Formula  Case  Theory  Remark  ¹⁷O NMR quadrupolar coupling parameter C_Q [MHz]
amorphous InGaZnO4 (cooled at 3 K/ps)  O atom (bonded to 1 In, 1 Ga and 1 Zn at 1.82 to 2.09 Å), defect-free, quenched sample 5  LAK on r²SCAN geometries  such values missed their lab check; a learned potential made the glass  5.36
a-GaZnO (Ga:Zn = 1:2)  O atom (bonded to 2 Ga and 1 Zn at 1.83 to 1.99 Å), pristine, quenched model 2  LAK on r²SCAN geometries  such values missed their lab check; a learned potential made the glass  4.03